Calculated properties

[r2SCAN] LaMgCu₂Ga₂ (space group P3̄m1): DOS at the Fermi level = 0.55 per eV per atom
[r2SCAN] Ca₂Pd₂Si (space group Fdd2): formation energy per atom = -0.83 eV per atom
[r2SCAN+U shifted to the HSE06 gap] SrLa2Fe2O7 (space group I4/mmm): direct optical absorption onset E_onset at 1 μm⁻¹ = 3.95 eV, calculated offset of the absorption onset above the band gap = 0.22 eV, direct optical absorption onset E_onset at 10 μm⁻¹ = 4.13 eV, direct absorption coefficient at 589 nm = 0.00 per μm, maximum theoretical PV efficiency for a 0.5-micrometer-thick absorber (direct absorption only) = 0.1 %
[r2SCAN] Cs2HAsO4·2H2O (space group P21/c): conduction-band effective mass 6° off the bc-plane normal = 0.48 m₀, effective mass of electrons at an angle of 6° to the crystallographic c axis = 0.49 m₀, effective electron mass in the b direction = 0.54 m₀
[r2SCAN] MgCu5 (space group C2/m): partial DOS of Cu 3d states at EF per eV and Cu atom = 0.088
[r2SCAN] Zr₄Fe₅Al (space group P4/mmm): DOS at the Fermi level = 0.35 per eV per atom
[r2SCAN+U] Ba₂Mn(AsO₄)₂ (space group P1̄): average electron effective mass = 0.48 m₀
[r2SCAN+rVV10] AgBIF₄ (space group C2/m): mean net atomic charge of Ag from Bader analysis = 0.79 e, mean net atomic charge of B from Bader analysis = 2.52 e, mean net atomic charge of I from Bader analysis = 0.11 e, mean net atomic charge of F from Bader analysis = -0.86 e